First-principles data

1. Mg3HgTe4 in I-42m: r2SCAN meta-GGA theoretical Kane energy EP of the lowest direct interband transition 9.04 eV
2. monoclinic SnCdCu2SeS3 in No. 8: Boltzmann equation in r2SCAN proportion of κL due to wave-like phonon tunnelling at room temperature (Boltzmann equation, r2SCAN) 1.94 %, lattice thermal conductivity anisotropy ratio κ_max/κ_min at room temperature (BTE, r2SCAN) 1.19, r2SCAN BTE phonon thermal conductivity κph in the direction of poorest heat conduction at room temperature 4.75 W/m·K, mean fractional phonon linewidth ⟨Γ/ω⟩ at room temperature from r²SCAN 3.2 %, lattice thermal conductivity (κxx + κyy + κzz)/3 at room temperature in r2SCAN 5.36 W/m·K
3. hexagonal Sc2SbP(10-10) slab in No. 194: r2SCAN meta-GGA surface formation energy 0.91 J m-2
4. orthorhombic ZnLiPO4 in No. 33: DD-r2SCANH with spin-orbit coupling DD-r2SCANH minimum direct gap minus fundamental gap 0.00 eV
5. tetragonal Mg4CuO5 in No. 139: r2SCAN meta-GGA spectral width of the transparent region above the lowest plasmon frequency 4.31 eV, hyperbolic bandwidth 1.30 eV, C* (CIE L*C*h) 8, lightness in CIE L*a*b* colour space 27, color coordinate a* 0.00, b* -8
6. orthorhombic Fe3ZrGe2 in No. 59: r2SCAN meta-GGA formation energy per atom -0.29 eV per atom
7. tetragonal ZnMg3Te4 in No. 121: r2SCAN+rVV10 with independent particles and G0W0's gap, at 589 nm optical birefringence at λ = 589 nm (provided ħω is below the direct bandgap) 0.000, index of refraction at λ = 589 nm (if hν is below the direct bandgap) 2.39
8. wurtzite AlAs: G0W0@r2SCAN p-type Fermi surface complexity factor Nv*K* from G0W0 0.8, G₀W₀ quasiparticle hole mass in the direction of smallest mass 0.51 m_e, one-shot GW effective mass of holes in the heaviest direction 1.05 m_e, assured Fermi surface complexity factor for holes from G0W0 0.8, assured hole density-of-states effective mass (G0W0) 0.55 m_e
9. rhombohedral HfH2S in No. 160: HSE06 hybrid DFT theoretical band gap 1.03 eV
10. cubic Pd6La2H(110) slab in No. 225: r2SCAN meta-GGA surface formation energy 1.23 J m-2
11. orthorhombic Ti3MgN4 in No. 65: r2SCAN+DMFT at 600 K with no U on the anions ∫σ_DMFT(ω)dω/∫σ_band(ω)dω for ħω below 0.5 eV 90 %, DMFT luminous transmittance of a 10 nm thick metallic film 75 %, DMFT solar absorptance of a flat surface 49.7 %, DMFT-calculated linear absorption coefficient for 5000 nm light 50.4 per μm, reflectance at a wavelength of 5000 nm from dynamical mean-field theory 96 %, PM-phase bandgap Eg in the DMFT calculation of optical spectra 0.0 eV
12. orthorhombic Zr2HfN in No. 20, spin-orbit: if heavy: the Boltzmann equation for a metal (r2SCAN, scaled by Ziman's formula, with PBEsol's spin-orbit correction) phonon-limited resistivity at 77 K from the Ziman formula (r2SCAN, including any spin-orbit correction) 10.70 μΩ·cm